| Crystal | Space group | Case | Theory | Result |
|---|---|---|---|---|
| Sc4SbAsTe2 | P2/m | 121Sb Mössbauer spectrum | r²SCAN | Sb isomer shift relative to InSb 1.55 mm/s; eQV_zz(Sb) -0.14 mm/s; Vzz(Sb) 0.31 ×10²¹ V/m²; η of the EFG at Sb 0.71 |
| GaBa2SbS5 | Pnma, orthorhombic | 121Sb nuclear gamma resonance (NGR) spectrum | r2SCAN+rVV10 | Sb isomer shift relative to InSb -5.41 mm/s; eQV_zz(Sb) 10.70 mm/s; Vzz(Sb) -24.4 ×10²¹ V/m²; η of the EFG at Sb 0.49 |
| BiCd2KCsSb | P3m1, trigonal | 121Sb nuclear gamma resonance (NGR) spectrum | r2SCAN+rVV10 | Sb isomer shift relative to InSb 0.76 mm/s; eQV_zz(Sb) 9.39 mm/s; Vzz(Sb) -21.4 ×10²¹ V/m²; η of the EFG at Sb 0.00 |
| Bi7Sb | Cm | 121Sb Mössbauer spectrum | r2SCAN+rVV10 | Sb isomer shift relative to InSb -2.24 mm/s; eQV_zz(Sb) 2.88 mm/s; Vzz(Sb) -6.57 ×10²¹ V/m²; η of the EFG at Sb 0.26 |
| Rh6WSb | P4/mmm, tetragonal | 121Sb nuclear gamma resonance (NGR) spectrum | r²SCAN | Sb isomer shift relative to InSb 1.96 mm/s; eQV_zz(Sb) -2.75 mm/s; Vzz(Sb) 6.26 ×10²¹ V/m²; η of the EFG at Sb 0.00 |
| MnNa4SbO6 | P1, triclinic | 121Sb nuclear gamma resonance (NGR) spectrum | r²SCAN | Sb isomer shift relative to InSb 7.36 mm/s; eQV_zz(Sb) -2.99 mm/s; Vzz(Sb) 6.82 ×10²¹ V/m²; η of the EFG at Sb 0.30 |
| HfSbAs | P4/nmm, tetragonal | 121Sb nuclear gamma resonance (NGR) spectrum | r²SCAN | Sb isomer shift relative to InSb 0.54 mm/s; eQV_zz(Sb) -2.65 mm/s; Vzz(Sb) 6.05 ×10²¹ V/m²; η of the EFG at Sb 0.00 |
| Zn6Sb | P4/mmm, tetragonal | 121Sb nuclear gamma resonance (NGR) spectrum | r²SCAN | Sb isomer shift relative to InSb -1.19 mm/s; eQV_zz(Sb) -6.57 mm/s; Vzz(Sb) 15.0 ×10²¹ V/m²; η of the EFG at Sb 0.00 |
| Pd2CaSb | R-3m, rhombohedral | 121Sb nuclear gamma resonance (NGR) spectrum | r²SCAN | Sb isomer shift relative to InSb 2.20 mm/s; eQV_zz(Sb) -1.05 mm/s; Vzz(Sb) 2.38 ×10²¹ V/m²; η of the EFG at Sb 0.00 |
| K2FrSb | Fm-3m, cubic | 121Sb nuclear gamma resonance (NGR) spectrum | r2SCAN+rVV10 | Sb isomer shift relative to InSb 1.06 mm/s; eQV_zz(Sb) 0.00 mm/s |
| SnPt2Sb | P-6m2, hexagonal | 121Sb nuclear gamma resonance (NGR) spectrum | r²SCAN | Sb isomer shift relative to InSb -0.29 mm/s; eQV_zz(Sb) -1.25 mm/s; Vzz(Sb) 2.86 ×10²¹ V/m²; η of the EFG at Sb 0.00 |
| CdSb2H4F16 | P-1 | 121Sb Mössbauer spectrum | r2SCAN+rVV10 | Sb isomer shift relative to InSb 9.88 mm/s; eQV_zz(Sb) 4.30 mm/s; Vzz(Sb) -9.82 ×10²¹ V/m²; η of the EFG at Sb 0.68 |